Compound  Space group  System  Functional  Remark  Result
trigonal SSe₅Ti₂V  P3m1, #156  in the unit cell of Hf₂VSSe₅  DFT-LDA  -  density of states within about 0.2 eV of the Fermi energy 0.478 states/eV per atom; spin polarization near the Fermi level 57.41 %; largest local spin magnetic moment μ_spin 1.262 μB
rhombohedral Ga₂Nb₃W₃  R32, #155  -  r2SCAN meta-GGA  -  density of states within about 0.2 eV of the Fermi energy 0.975 states/eV per atom
Ti3Co3Si2Ge  P-6  -  DFT (PBEsol)  -  density of states within about 0.2 eV of the Fermi energy 0.765 states/eV per atom
tetragonal Nb₅Ta₂  I4/mmm, #139  -2% (001) biaxial strain  DFT (PBEsol)  -  density of states within about 0.2 eV of the Fermi energy 1.417 states/eV per atom; E_strained − E_unstrained 12.04 meV atom⁻¹; mean in-plane stress σ_∥ (positive = tensile) -5.430 GPa
cubic Ba₂NiO₆Pt  Fm3̄m, #225  -  DFT (PBEsol)  -  density of states within about 0.2 eV of the Fermi energy 0.965 states/eV per atom; spin polarization near the Fermi level -29.38 %; largest local spin magnetic moment μ_spin 0.718 μB
Ba2CuPd3Zn4  C222  +2% uniaxial strain along [100], other dimensions held  DFT (PBEsol)  -  density of states within about 0.2 eV of the Fermi energy 0.449 states/eV per atom; E_strained − E_unstrained 1.674 meV atom⁻¹; applied uniaxial stress (σ > 0 for tension) 1.336 GPa
tetragonal Fe₅Si₄W  P4/mmm, #123  -  BLYP  -  density of states within about 0.2 eV of the Fermi energy 0.329 states/eV per atom
rock salt SbY  Fm3̄m, #225  in the unit cell of USb  AM05+SOC  -  density of states within about 0.2 eV of the Fermi energy 0.155 states/eV per atom
tetragonal Ir₈Ni  I4/mmm, #139  uniaxially strained by -0.75% along [100]  HSEsol+SOC  -  density of states within about 0.2 eV of the Fermi energy 0.851 states/eV per atom
rhombohedral AgAl₂Cu₂Ni₃  R3m, #160  -  DFT (PBEsol)  -  density of states within about 0.2 eV of the Fermi energy 0.524 states/eV per atom
orthorhombic SeTi  Pnma, #62  uniaxially strained by -0.8% along [001]  TM  -  density of states within about 0.2 eV of the Fermi energy 0.558 states/eV per atom
cubic CuTaW₂  Fm3̄m, #225  -  HSE06 hybrid DFT  doubtful  density of states within about 0.2 eV of the Fermi energy 0.498 states/eV per atom